PBEsol predicts that sulfur substituting for nitrogen in TiNbN₂ [I4₁/amd] (12.5% S) has a density of states N(E) averaged over approximately EF ± 0.4 eV of 0.445 states/eV per atom.

optB88-vdW predicts that gold substituting for palladium (site 2 of 3) in Y₃Pd₄ [R3̄] (1 in 16) has a density of states N(E) averaged over approximately EF ± 0.4 eV of 0.556 states/eV per atom.

PBEsol gives Au₂In₃Sn [R3m] a density of states N(E) averaged over approximately EF ± 0.4 eV of 0.362 states/eV per atom.

PBE gives a substitutional platinum dopant in Ru (1 in 36) a density of states N(E) averaged over approximately EF ± 0.4 eV of 0.829 states/eV per atom.

r2SCAN gives O substituting for N (site 3 of 4) in TaW2N3 [P-6m2] (16.7% O) a density of states N(E) averaged over approximately EF ± 0.4 eV of 0.355 states/eV per atom.

PBE gives phosphorus substituting for silicon (next to 1 C) in CSi₃ [R3m] (1 in 21) a density of states N(E) averaged over approximately EF ± 0.4 eV of 0.199 states/eV per atom.

revTPSS predicts that palladium substituting for nickel in Fe₃Co₂Ni [P4/mmm] (1 in 4) has a density of states N(E) averaged over approximately EF ± 0.4 eV of 0.797 states/eV per atom, a spin polarisation near the Fermi level of -57.80 %, a net magnetic moment of the simulation cell (spin only) of 49.68 μB and a max. atomic spin moment ms of 2.831 μB.

PBE predicts that neutral antisite tantalum on the tungsten sublattice in TaW₂ [Fmmm] (36-atom cell) has a density of states N(E) averaged over approximately EF ± 0.4 eV of 0.527 states/eV per atom.

PBEsol predicts that Sr2RuSnO6 [I4/m] has a density of states N(E) averaged over approximately EF ± 0.4 eV of 0.361 states/eV per atom, a spin polarisation near the Fermi level of -81.72 % and a max. atomic spin moment ms of 1.050 μB.

PBEsol gives tin substituting for molybdenum in TiMoN₂ [P6̄m2] (25% Sn) a density of states N(E) averaged over approximately EF ± 0.4 eV of 0.514 states/eV per atom.

LDA predicts that MoAl₁₂ [Im3̄] has a density of states N(E) averaged over approximately EF ± 0.4 eV of 0.331 states/eV per atom.

GFN1-xTB (tight binding) predicts that vanadium substituting for tungsten in NbWSSe₃ [P3m1] (1 in 4) has a density of states N(E) averaged over approximately EF ± 0.4 eV of 0.736 states/eV per atom.

PBEsol gives a neutral Pt vacancy (site 1 of 2) in BaSrPt2Sb6 [C2] (30-atom cell) a density of states N(E) averaged over approximately EF ± 0.4 eV of 0.452 states/eV per atom.

r2SCAN+D3(BJ) gives TaMoS₄ [Pmmn] a density of states N(E) averaged over approximately EF ± 0.4 eV of 0.384 states/eV per atom.

r2SCAN gives Si substituting for In in HgIn [R-3m] (under +2.4% of biaxial strain in the (0001) plane, 12.5% Si) a density of states N(E) averaged over approximately EF ± 0.4 eV of 0.402 states/eV per atom.

PBEsol predicts that a neutral lanthanum vacancy in LaAu [Cmcm] (under -0.5% of biaxial strain in the (001) plane, 24-atom cell) has a density of states N(E) averaged over approximately EF ± 0.4 eV of 0.848 states/eV per atom.